DFT results

crystal & space group & system & theory & remark & result \\
\hline
gas-phase ligand transfer Sb(N(CH$_{3}$)$_{2}$)3 + Al(CH$_{3}$)$_{3}$ -> Sb(N(CH$_{3}$)$_{2}$)2(CH$_{3}$) + Al(N(CH$_{3}$)$_{2}$)(CH$_{3}$)$_{2}$ & - & - & ωB97X-D3(BJ) & - & length of the reacting Sb–N bond in the first reactant 2.01 Å; Sb–N Mayer bond order in the first reactant (reacting bond) 0.89; Hirshfeld partial charge on the Sb atom of the first reactant 0.45 e; reacting Al-C bond distance in reactant 2 1.96 Å; Mayer bond order of the reacting Al-C bond in the second reactant 1.05; Hirshfeld partial charge on the Al atom of the second reactant 0.59 e \\
TiB$_{2}$ & P6/mmm & Ge replacing B ($\mathrm{Ge_{B}}$), rich limits set by the pure elements or spontaneous vacancies, ignoring other compounds & RPBE on r²SCAN geometries & not checked against measurements; may not be converged with the cell's size & solution energy of Ge under Ti-rich conditions, relative to bulk Ge 2.88 eV; solution energy of Ge under B-rich conditions, relative to bulk Ge 4.43 eV \\
the aqueous cleavage of the Si-Ge bond of SiH(GeH3)2-GeH3 (a cluster model of SiGe) by OH⁻ with N(CH3)4⁺ & - & 3 further explicit waters, etchant at 1 mol/L, its parts already together, associative path & r²SCAN-D4/SMD//B3LYP-D4 & this method missed its lab check; the change with temperature is unreliable; ωB97M-V's barriers for Ge and SiGe are far above those from measured etch rates & log10 of the pseudo-first-order Eyring rate constant per bond in s⁻¹ at 80 °C and 1 mol/L preassociated etchant 3.6 \\
single Sn atom adsorbed on TiN(111) with a complete O overlayer at the bulk-continuation N sites & - & - & transition-state theory on r²SCAN+rVV10 & this method missed its lab check on barriers; an idealized termination & site-to-site jump frequency per path along the easiest direction at 25 °C 5.7e+06 s⁻¹; site-to-site jump frequency per path along the easiest direction at 100 °C 7.8e+07 s⁻¹; site-to-site jump frequency per path along the easiest direction at 250 °C 1.6e+09 s⁻¹; site-to-site jump frequency per path along the easiest direction at 400 °C 8.1e+09 s⁻¹ \\
β-Si3N4(0001) with 6.0 NH2 and 6.0 NH per nm² & - & reaction N-SiMe(NMe2)2* + NH3 → N-SiMe(NH2)(NMe2)* + HNMe2 (co-reactant's ligand exchange; following N-H* + SiMe(NMe2)3 → N-SiMe(NMe2)2* + HNMe2; the grafted Si is bonded to one NH of the surface), 1.50 nm² cell & transition-state theory on HSE06-D3(BJ)//r²SCAN+rVV10 with a ωB97M-V cluster correction & r2SCAN+rVV10 missed its lab check on barriers & common logarithm of the rate coefficient in s⁻¹ for reaction from the adsorbed state at T = 300 °C -4.3; common logarithm of the rate coefficient in s⁻¹ for reaction from the adsorbed state at T = 400 °C -2.0 \\
freestanding (111)-oriented Hf$_{0.5}$Zr$_{0.5}$O$_{2}$ thin film 10 cation layers thick, cut from the ferroelectric orthorhombic Pca2_1 phase & - & polar axis c, Hf and Zr in alternate planes, with 1 × (OH⁻ added on the positive face and H⁺ added on the negative face) per 45 Å² cell & one-shot HSE06 on r²SCAN+rVV10 orbitals and geometries & this method missed its lab check; sensitive to the arrangement of H; the k-mesh can miss a band edge & IE from the bulk valence band edge (P⁺ face) 7.91 eV; E$_{vac}$ − E$_{VBM}$(bulk) at the negative polar surface 6.97 eV \\
amorphous gallium-zinc oxide (5:1 Ga:Zn) & - & O atom (neighbours Ga at 1.87 Å (which has 5 O), Zn at 1.93 Å (4 O), Zn at 2.10 Å (4 O); 2.51 Å from the defect) at an O vacancy holding two H (charge +1; as two H on metals; the missing O was bonded to 2 Ga and 1 Zn; nearest metals Ga at 1.8 Å, Ga at 2.2 Å, Zn at 2.3 Å, Ga at 2.9 Å and Ga at 3.2 Å) & r2SCAN & a learned potential made the glass; the structure isn't a minimum in HSE06; this form is never the stable one in HSE06 & atomic s spin population ρ$_{s}$ in the PAW sphere 0.002 electrons; on-site p spin magnetisation within the PAW radius 0.060 electrons \\
single Mn atom adsorbed on Rh(110) & - & - & transition-state theory on RPBE with PBEsol's prefactor & the same calculation in r2SCAN+rVV10 missed its lab check on barriers & surface-diffusion hop rate per path, second-lowest-barrier direction, 25 °C 2.1e-07 s⁻¹; surface-diffusion hop rate per path, second-lowest-barrier direction, 100 °C 0.0015 s⁻¹; surface-diffusion hop rate per path, second-lowest-barrier direction, 250 °C 37 s⁻¹; surface-diffusion hop rate per path, second-lowest-barrier direction, 400 °C 10000 s⁻¹ \\
[Pb(C$_{6}$H$_{5}$O$_{2}$)(H$_{2}$O)$_{2}$]⁺(aq) = [Pb(C$_{6}$H$_{4}$O$_{2}$)(H$_{2}$O)$_{2}$](aq) + H⁺(aq) & - & ligand, in any protonation state: catecholate & ωB97M-V/SMD//B3LYP-D4 with no outer waters and a literature proton hydration energy & this method missed its lab check; the method's mean absolute error on like measurements is 4.1 log units & pK_a at 25 °C 3.0; standard molar Gibbs energy of reaction at 25 °C 17.2 kJ/mol \\
loss of H⁺ and H$_{2}$O from [Hg(C$_{3}$H$_{3}$O$_{4}$)(H$_{2}$O)$_{4}$]⁺ to give [Hg(C$_{3}$H$_{3}$O$_{4}$)(OH)(H$_{2}$O)$_{2}$] in water & - & ligand, in any protonation state: malonate & ωB97M-V/SMD//B3LYP-D4 with 12 explicit outer waters & this method missed its lab check; the method's mean absolute error on like measurements is 1.6 log units & pK_a at 25 °C 4.9; standard molar Gibbs energy of reaction at 25 °C 28.1 kJ/mol \\
alpha-Al2O3 & R-3c & C on O's site next to Ga on Al's site, charge +1, spin 1/2, about C1 symmetry, nucleus: O with 4 Al at 1.83 to 1.99 Å, 2.74 Å from the atom with the most spin & HSE06 & this charge is never the stable one & ¹⁷O principal hyperfine coupling constant (smallest in magnitude) -5.19 MHz; ¹⁷O HFC principal value A$_{ii}$ (second largest in magnitude) -5.24 MHz; largest-magnitude principal value of the ¹⁷O hyperfine tensor -17.1 MHz; core-polarisation term of the isotropic ¹⁷O HFCC 2.93 MHz \\
the product complex of the gas-phase ligand exchange Co(Me-amd)2 + Zn(C2H5)2 → Co(Me-amd)(C2H5) + Zn(Me-amd)(C2H5) & - & quartet; Me-amd: N,N'-dimethylacetamidinate & ωB97M-V//ωB97X-D3(BJ) & not checked against measurements & 298 K enthalpy referenced to the isolated reactants -81.5 kJ/mol \\